Compound & Space group & System & Method & Remark & Result \\
\hline
trigonal InGaN$_2$ & #156 & - & PET-OMAD-S (machine-learned potential) & - & volume per atom 13.4 Å³ per atom \\
FeCr2O4 & Fd-3m & -1% biaxial strain in the (001) plane & MACE-MPA-0 (machine-learned potential) & - & E$_{strain}$ 1.291 meV atom⁻¹; average in-plane stress (σ$_{xx}$ + σ$_{yy}$)/2 (tensile > 0) -1.855 GPa \\
rhombohedral InSbSeTe$_2$ & #160 & in the unit cell of BiSbSeTe$_2$ & PBE+D3(BJ) & doubtful: the gap is so narrow that the bands may be crossed or inverted & calculated VBM–CBM gap 0.11 eV \\
CaCu5-type LaNi$_5$ & - & under 4 GPa pressure & DFT (PBEsol) & - & D(E) averaged from about 0.2 eV below to about 0.2 eV above E$_F$ 1.050 states/eV per atom; spin polarization near the Fermi level -16.97 %; maximum local spin moment 0.317 μ_B \\